Calculated properties

Crystal; Symmetry; Case; Functional; Remark; Result
monoclinic gallium oxide; -; vacancy on the O sublattice adjacent to Al substituting for Ga, 6 O around the Ga site (mean 2.00 Å) and 3 Ga around the O site (mean 1.87 Å), M = 1 μ_B for charge +1, 0 μ_B for charge 0, charge +1 in its metastable form; HSE06; "one charge is never the lowest (negative U); the pair isn't bound at some charges; such barriers missed their lab check, and real ones can be far lower"; "classical capture barrier from the configuration-coordinate curves (electron capture at charge +1) 0.12 eV; Marcus capture barrier (electron capture at charge +1) 0.14 eV"
monoclinic hafnium oxide; P2₁/c; vacancy on the O sublattice adjacent to Si substituting for Hf, O site, CN = 3 (Hf), d_avg = 2.08 Å, M = 0 μB (q = -2), 1 μB (q = -3), metastable at q = -2; HISS; "it has rearranged away from the named sites; one charge is never the lowest (negative U); such barriers missed their lab check, and real ones can be far lower"; classical capture barrier from the configuration-coordinate curves (electron capture at charge -2) 0.15 eV
wurtzite AlN; P63mc; S on N's site next to a vacancy of Al, net spin 1 μB at charge -1 and 0 μB at charge -2; r2SCAN; "from an extrapolated curve; such barriers missed their lab check, and real ones can be far lower"; classical capture barrier from the configuration-coordinate curves (hole capture at charge -2) 1.51 eV
Ge (germanium); -; substitutional C impurity adjacent to a substitutional Bi impurity, net spin moment: 1 μB for charge 0, 0 μB for charge -1; HISS; "from an extrapolated curve; such barriers missed their lab check, and real ones can be far lower"; "classical capture barrier from the configuration-coordinate curves (electron capture at charge 0) 0.00 eV; classical capture barrier from the configuration-coordinate curves (hole capture at charge -1) 0.92 eV"
alpha-quartz SiO2; P3221; S on O's site next to Zr on Si's site, net spin 0 μB at charge +2 and 1 μB at charge +1, in a metastable form at charge +2; HSE06; "it has rearranged away from the named sites; a lower electronic state was found; one vibration describes it poorly; from an extrapolated curve; such barriers missed their lab check, and real ones can be far lower"; classical capture barrier from the configuration-coordinate curves (electron capture at charge +2) 2.03 eV
beta-silicon nitride; -; interstitial O adjacent to interstitial O, μ_tot(q = 0) = 0 μB, μ_tot(q = -1) = 1 μB, q = -1 in a metastable atomic configuration; r2SCAN; "a lower electronic state was found; such barriers missed their lab check, and real ones can be far lower"; "classical capture barrier from the configuration-coordinate curves (hole capture at charge -1) 0.07 eV; Marcus capture barrier (hole capture at charge -1) 0.02 eV"
c-indium oxide; -; Re substituting for In, In sublattice position coordinated by 6 O atoms, mean separation 2.19 Å, total spin magnetization 0 μB (charge state +4), 1 μB (charge state +3); HSE06; "from an extrapolated curve; such barriers missed their lab check, and real ones can be far lower"; classical capture barrier from the configuration-coordinate curves (electron capture at charge +4) 0.39 eV
anatase titanium dioxide; I4₁/amd; vacancy on the Ti sublattice, net spin moment: 1 μB for charge -3, 0 μB for charge -4; HISS; "one charge is never the lowest (negative U); such barriers missed their lab check, and real ones can be far lower"; "classical capture barrier from the configuration-coordinate curves (electron capture at charge -3) 0.09 eV; Marcus capture barrier (electron capture at charge -3) 0.12 eV"
monoclinic zirconia; -; Ba substituting for Zr, net spin moment: 1 μB for charge -1, 0 μB for charge -2; r2SCAN; "one charge is never the lowest (negative U); the host also self-traps holes; such barriers missed their lab check, and real ones can be far lower"; "classical capture barrier from the configuration-coordinate curves (hole capture at charge -2) 0.00 eV; Marcus capture barrier (hole capture at charge -2) 0.02 eV"
InGaZnO₄ (IGZO); P2/m; N substituting for O adjacent to Li substituting for Zn, ordered-cation cell, O site, neighbours 2 Ga + 2 Zn, d_avg = 2.03 Å, M = 2 μB (q = +2), M = 1 μB (q = +1), metastable at q = +1; DD-r2SCAN; "one charge is never the lowest (negative U); one vibration describes it poorly; from an extrapolated curve; such barriers missed their lab check, and real ones can be far lower"; classical capture barrier from the configuration-coordinate curves (hole capture at charge +1) 0.02 eV
α-Al2O3; R-3c; Na on Al's site, net spin 3 μB at charge +1 and 2 μB at charge 0; HSE06; "the spin is unsure; the carrier changes its orbital on the way; from an extrapolated curve; such barriers missed their lab check, and real ones can be far lower"; "classical capture barrier from the configuration-coordinate curves (hole capture at charge 0) 0.05 eV; Marcus capture barrier (hole capture at charge 0) 0.04 eV"
GaAs (gallium arsenide); -; Pd substituting for Ga, net spin moment: 2 μB for charge -1, 1 μB for charge -2; DD-r2SCAN; "the spin is unsure; from an extrapolated curve; such barriers missed their lab check, and real ones can be far lower"; "classical capture barrier from the configuration-coordinate curves (electron capture at charge -1) 0.01 eV; classical capture barrier from the configuration-coordinate curves (hole capture at charge -2) 1.54 eV"
wurtzite GaN; P63mc; O on N's site next to a vacancy of Ga, net spin 2 μB at charge 0 and 1 μB at charge -1; r2SCAN; "the spin is unsure; from an extrapolated curve; such barriers missed their lab check, and real ones can be far lower"; classical capture barrier from the configuration-coordinate curves (electron capture at charge 0) 0.82 eV
Si (silicon); -; substitutional Sb impurity adjacent to a substitutional As impurity, net spin moment: 1 μB for charge +1, 0 μB for charge 0; r2SCAN; "it has rearranged away from the named sites; the pair isn't bound at some charges; one vibration describes it poorly; such barriers missed their lab check, and real ones can be far lower"; classical capture barrier from the configuration-coordinate curves (hole capture at charge 0) 0.00 eV